Compound, Symmetry, Case, Theory, Result
HfZrS4, C2/m, -4.5% uniaxial strain along [010], r2SCAN+D3(BJ), "energy relative to the unstrained cell 22.38 meV/atom; uniaxial stress, positive in tension -7.076 GPa"
metacinnabar (mercuric sulfide), -, -0.5% uniaxial deformation along [001], optPBE-vdW, "energy relative to the unstrained cell 0.044 meV/atom; uniaxial stress, positive in tension -0.082 GPa"
NaGaO2, I-42d, -3% biaxial strain in the (100) plane, PET-OMat-S (machine-learned potential), "energy relative to the unstrained cell 9.597 meV/atom; mean in-plane stress, positive in tension -3.936 GPa"
magnesium palladium antimonide (Mg2Pd3Sb), P-3m1, under biaxial strain of +2.4% in the (0001) plane, PET-MAD-S 1.6 (machine-learned potential), "energy relative to the unstrained cell 10.56 meV/atom; mean in-plane stress, positive in tension 4.095 GPa"
Na2GeMoN4, I-4, +0.8% uniaxial deformation along [001], PBEsol, "energy relative to the unstrained cell 0.152 meV/atom; uniaxial stress, positive in tension 0.430 GPa"
ZrSn2S5Se, P3m1, under biaxial strain of -1.6% in the (0001) plane, LDA, "energy relative to the unstrained cell 5.863 meV/atom; mean in-plane stress, positive in tension -2.765 GPa"
Mg4SSe3, Pm-3m, +0.8% uniaxial deformation along [110], PET-OMAD-S (machine-learned potential), "energy relative to the unstrained cell 0.399 meV/atom; uniaxial stress, positive in tension 0.830 GPa"
rhombohedral barium titanium oxide, -, under biaxial strain of +0.8% in the (0001) plane, r2SCAN+rVV10, "energy relative to the unstrained cell 1.719 meV/atom; mean in-plane stress, positive in tension 2.623 GPa"